First-principles data

When MgHfPt₂Sb₂(110) [I-42d] (8.9 Å film) is calculated with DFT (PBEsol), the surface energy is 1.37 J/m2. When ordered Sn₀.₅Ge₀.₅Se₀.₅Te₀.₅(010) [R3m] (8.3 Å film) is calculated with hybrid DFT (HSE06) (remark: doubtful: it includes the strain energy of another functional's geometry), the surface energy is 0.16 J/m2. When HgS(100) [Pmn2₁] (3.8 Å film) is calculated with DFT (r2SCAN), the surface energy is 0.10 J/m2. We ran DFT (PBEsol) on ordered Ge₀.₅Si₀.₅O₂(001) [P-42₁m] (11.2 Å film) and found that its surface energy is 2.58 J/m2. When the (110) surface of HfTiTaPd [P4mm] (9.1 Å film) is calculated with mBEEF (remark: doubtful: it includes the strain energy of another functional's geometry), the surface energy is 1.98 J/m2. When Zr₂Co₂Al(100) [Immm] (8.0 Å film) is calculated with hybrid DFT (HSE06) (remark: doubtful: it includes the strain energy of another functional's geometry), the surface energy is 2.03 J/m2. We ran DFT (PBEsol) on VSn₂(101) [I4/mcm] (6.2 Å film) and found that its surface energy is 1.11 J/m2. We ran MACE-MPA-0 (machine-learned potential) on Pd₈AuSn₂(001) [Immm] (12.0 Å film) and found that its surface energy is 1.33 J/m2. We ran hybrid DFT (HSE06) on Nb₅Se₄(110) [I4/m] (13.9 Å film) (remark: doubtful: it includes the strain energy of another functional's geometry) and found that its surface energy is 0.60 J/m2. We ran hybrid DFT (HSE06) on the (10-10) surface of CdGa2HfO6 [P-3m1] (5.9 Å film) and found that its surface energy is 0.53 J/m2. When Hf₂ZrNi(110) [P4/mmm] (11.2 Å film) is calculated with mBEEF (remark: doubtful: it includes the strain energy of another functional's geometry), the surface energy is 1.63 J/m2. We ran hybrid DFT (HSE06) on Ag₂TlAsS₄(010) [I222] (10.2 Å film) (remark: doubtful) and found that its surface energy is 0.14 J/m2. When TaCoNiSi₃(11-20) [R3m] (9.6 Å film) is calculated with HSE12s (remark: doubtful: it includes the strain energy of another functional's geometry), the surface energy is 2.15 J/m2. We ran DFT (r2SCAN) on YInSe₂(11-20) [R3m] (8.1 Å film) and found that its surface energy is 0.54 J/m2. When Au₈Ag₃Al₂(010) [Cmmm] (7.5 Å film) is calculated with r2SCAN+SOC (remark: doubtful: it includes the strain energy of another functional's geometry), the surface energy is 1.14 J/m2. When Mg₅MnPt₆(001) [Immm] (18.7 Å film) is calculated with PET-OMat-S (machine-learned potential), the surface energy is 1.33 J/m2.